Calculated properties

HfZrN2 in P-6m2, no. 187 was studied in PET-OMat-S (machine-learned potential), where its shear modulus (VRH average) equals 140.5 GPa, its modulus of elasticity (Hill average) equals 352.1 GPa, its elastic modulus C11 equals 451.0 GPa, its elastic modulus C12 equals 143.8 GPa, its elastic modulus C13 equals 116.7 GPa and its elastic modulus C33 equals 479.0 GPa. The point defect S_W^0 in WTaS2Se2 in P-6m2, no. 187 (24-atom cell, from the pure elements) was studied in rev-vdW-DF2, where its defect formation energy equals 4.8 eV.